We ran PBEsol on U2TlSe6 (Immm) (+3.6% biaxial strain in the (001) plane, other dimensions held) and found that its density of states N(E) averaged over approximately EF ± 0.2 eV is 1.630 states/eV per atom, its spin polarization near EF is 92.47 %, its maximum local spin moment is 1.738 μ_B, its energy relative to the unstrained structure is 28.33 meV atom⁻¹ and its average in-plane stress (σxx + σyy)/2 (tensile > 0) is 4.430 GPa. We ran r2SCAN+rVV10 on SrSc2InGe (I4mm) and found that its density of states N(E) averaged over approximately EF ± 0.2 eV is 0.989 states/eV per atom. We ran r2SCAN on Ni2CoCuSn4 (P-3m1) and found that its density of states N(E) averaged over approximately EF ± 0.2 eV is 0.565 states/eV per atom, its shear modulus (VRH average) is 54.37 GPa, its aggregate Young's modulus Y (VRH) is 141.5 GPa, its C11 is 172.2 GPa, its C12 is 98.22 GPa and its C13 is 80.21 GPa. When V2MoAl (P42/mmc) is calculated with HSE06, the density of states N(E) averaged over approximately EF ± 0.2 eV is 0.785 states/eV per atom. We ran WC on Zr6PdBi2 (P-62m) and found that its density of states N(E) averaged over approximately EF ± 0.2 eV is 0.733 states/eV per atom. When CaAu2Sn7 (I4/mmm) (+0.75% uniaxial strain along [001]) is calculated with PBEsol, the density of states N(E) averaged over approximately EF ± 0.2 eV is 0.488 states/eV per atom, the energy relative to the unstrained structure is 0.099 meV atom⁻¹ and the applied uniaxial stress (σ > 0 for tension) is 0.121 GPa. We ran HSE06 on La2RhGa4Ge2 (I4/mmm) and found that its density of states N(E) averaged over approximately EF ± 0.2 eV is 0.312 states/eV per atom. When RhRu7 (Fm-3m) is calculated with PBEsol, the density of states N(E) averaged over approximately EF ± 0.2 eV is 0.996 states/eV per atom.